DFT results

Within PBE plus HSE06's difference at one k-point, with HSE06 band edges, tellurium in a 3-micron silicon layer with a doping density of 1.5×10^14 cm^-3 is found to have a trap depth E$_{c}$ − E$_{t}$ of the last level of 0.210 eV.

Within r2SCAN, germanium–silicon with 10% silicon content, grown at 500 °C and doped with gallium to 10^20.47 atoms/cm³ (remark: an upper limit) is found to have a log₁₀(compensating charge density/cm⁻³) of 12.